First-principles data

crystal & symmetry & system & theory & remark & result \\
\hline
Y2Ag2Te & P-6m2 & on the lattice of Y2Cu2Te & GGA-PBEsol & - & density of states within about 0.2 eV of the Fermi level 0.546 states/eV per atom \\
MgIr$_2$Al$_3$ & P4/mmm & - & SCAN & - & density of states within about 0.2 eV of the Fermi level 0.276 states/eV per atom \\
SiS (silicon monosulfide) & Cmc2$_1$ & - & LDA & - & density of states within about 0.2 eV of the Fermi level 0.038 states/eV per atom \\
InGa$_2$NAs$_2$ & Imm2 & - & GGA-PBEsol & - & density of states within about 0.2 eV of the Fermi level 0.092 states/eV per atom; shear modulus (Hill average) 40.10 GPa; Young's modulus (Hill average) 103.8 GPa; Poisson's ratio (Hill average) 0.294; Vickers hardness (empirical estimate) 6.055 GPa; longitudinal speed of sound in a polycrystal 4.861 km/s \\
TaPtCu$_4$ & F$\bar{4}$3m & - & r²SCAN & - & density of states within about 0.2 eV of the Fermi level 0.513 states/eV per atom; Drude plasma energy (mean over directions) 3.971 eV; resistivity times mean free path, ρλ (mean over directions) 11.66 10⁻¹⁶ Ω m² \\
1T-silicon ditelluride & - & - & GGA-PBEsol & doubtful & density of states within about 0.2 eV of the Fermi level 0.448 states/eV per atom; mean Fermi velocity 5.834 10⁵ m/s \\
MoZr2N & Immm & - & rev-vdW-DF2 & - & density of states within about 0.2 eV of the Fermi level 0.731 states/eV per atom; mean Fermi velocity 3.046 10⁵ m/s \\
YAl$_2$ (yttrium dialuminide) & P6/mmm & -2% biaxial strain in the (0001) plane & HSE & - & density of states within about 0.2 eV of the Fermi level 0.330 states/eV per atom; mean Fermi velocity 7.189 10⁵ m/s; mean in-plane stress, positive in tension -4.220 GPa \\
SrPtSb & P6$_3$/mmc & - & GGA-PBEsol & - & density of states within about 0.2 eV of the Fermi level 0.772 states/eV per atom; Drude plasma energy (mean over directions) 4.588 eV; Drude plasma energy (in the basal plane) 5.434 eV; Drude plasma energy (along c) 2.025 eV; resistivity times mean free path, ρλ (mean over directions) 14.46 10⁻¹⁶ Ω m²; resistivity times mean free path, ρλ (in the basal plane) 11.06 10⁻¹⁶ Ω m² \\
Ba$_2$Cu$_3$Al & Cm & - & HSE & - & density of states within about 0.2 eV of the Fermi level 0.577 states/eV per atom \\
MgScAuCu & F-43m & on the lattice of MgScIrCu & r²SCAN & - & density of states within about 0.2 eV of the Fermi level 0.485 states/eV per atom; mean Fermi velocity 6.604 10⁵ m/s; Drude plasma energy (mean over directions) 6.063 eV; resistivity times mean free path, ρλ (mean over directions) 9.440 10⁻¹⁶ Ω m² \\
LaPtAs & P$\bar{6}$m2 & - & HSE & - & density of states within about 0.2 eV of the Fermi level 0.259 states/eV per atom; mean Fermi velocity 3.940 10⁵ m/s \\
Sc$_3$In$_4$Si$_2$ & P$\bar{6}$2m & - & HSE & - & density of states within about 0.2 eV of the Fermi level 0.418 states/eV per atom \\
V$_2$Pb & I4/mmm & - & GGA-PBEsol & - & density of states within about 0.2 eV of the Fermi level 0.684 states/eV per atom; mean Fermi velocity 2.998 10⁵ m/s; shear modulus (Hill average) 69.76 GPa; Young's modulus (Hill average) 179.9 GPa; elastic constant C11 234.6 GPa; elastic constant C12 120.1 GPa \\
VSn & I4/mmm & - & LDA & - & density of states within about 0.2 eV of the Fermi level 0.720 states/eV per atom; mean Fermi velocity 3.160 10⁵ m/s; energy relative to the P6/mmm structure 12.04 meV/atom \\
Pt$_2$CuGa & Cmmm & - & optPBE-vdW & - & density of states within about 0.2 eV of the Fermi level 0.307 states/eV per atom; mean Fermi velocity 7.594 10⁵ m/s; Drude plasma energy (mean over directions) 5.907 eV; resistivity times mean free path, ρλ (mean over directions) 11.30 10⁻¹⁶ Ω m² \\
Ta$_2$CrIr & P4/mmm & -3.6% biaxial strain in the (001) plane, other dimensions held & r2SCAN-L & - & density of states within about 0.2 eV of the Fermi level 0.591 states/eV per atom; mean Fermi velocity 3.949 10⁵ m/s; energy relative to the unstrained cell 71.46 meV/atom; mean in-plane stress, positive in tension -21.89 GPa \\
In4Se3 & R-3m & - & GGA-PBEsol & - & density of states within about 0.2 eV of the Fermi level 0.422 states/eV per atom \\
MnAl3 & Pm-3m & at 12 GPa & r2SCAN+SOC & - & density of states within about 0.2 eV of the Fermi level 0.451 states/eV per atom; largest spin moment on one atom 2.280 μB; largest orbital moment on one atom, in size 0.009 μB \\
SnCd$_3$SSe$_3$ & R3m & at 1.5 GPa & rev-vdW-DF2 & - & density of states within about 0.2 eV of the Fermi level 0.123 states/eV per atom \\
ZrVMo & P3m1 & on the lattice of ZrNbMo & r2SCAN+rVV10 & - & density of states within about 0.2 eV of the Fermi level 1.202 states/eV per atom; mean Fermi velocity 2.880 10⁵ m/s \\
Sr$_2$Ir$_2$GaSn & P4mm & - & vdW-DF3-opt1 & - & density of states within about 0.2 eV of the Fermi level 0.569 states/eV per atom \\
VNi$_6$Sn & P4/mmm & - & r²SCAN & - & density of states within about 0.2 eV of the Fermi level 0.646 states/eV per atom \\
MnFe$_7$ & Fm$\bar{3}$m & - & r²SCAN & doubtful: two programs disagree under PBEsol & density of states within about 0.2 eV of the Fermi level 0.739 states/eV per atom; spin polarisation near the Fermi level -62.95 % \\